DFT results

## Ta diffusion in bulk Ru
PBEsol results
remark: the same calculation in r2SCAN missed its lab check
Q = E_f + Em (E_f = 0 if no defect must form): 5.36 eV